| compound | space group | theory | result |
|---|---|---|---|
| NaPbLaBr6 | P-31c | r2SCAN+rVV10 | me* 6.00 mₑ |
| Zr2InC MAX phase | P63/mmc | DFT (r2SCAN) | average interband dielectric loss factor ε″ over the 800–2500 nm band 21 |
| HfTiCoRh | F-43m | DFT (r2SCAN) | interband ε2 at 3 eV 16; interband ε2 at 5 eV 16 |
| GaCrCl2F | P4/mmm | r2SCAN+U | me* 0.34 mₑ |
| TlCuNpTe3 | Cmcm | r2SCAN+rVV10 | formation energy relative to the convex hull 7 meV atom⁻¹; cohesive energy per atom 3.86 eV/atom; mass density 8.05 g cm⁻³; DFT+SOC formation energy -0.676 eV/atom |
| RbNaB2Cl8 | R-3m | r2SCAN+rVV10 | mean atoms-in-molecules (AIM) charge on Rb 0.91 e; mean atoms-in-molecules (AIM) charge on Na 0.91 e; mean atoms-in-molecules (AIM) charge on B 2.05 e; mean atoms-in-molecules (AIM) charge on Cl -0.74 e |
| Na3NpO4(OH)2·2H2O | P21/c | DFT (r2SCAN) | shortest O–H distance 0.98 Å; shortest Np–O distance 1.89 Å; shortest Na–O distance 2.31 Å |
| C8H15Cl3N2O4 | P2_1 | r2SCAN+rVV10 | average QTAIM atomic volume of C 6.9 Å³; average QTAIM atomic volume of H 4.8 Å³; average QTAIM atomic volume of O 16.9 Å³; average QTAIM atomic volume of N 12.6 Å³; average QTAIM atomic volume of Cl 28.3 Å³ |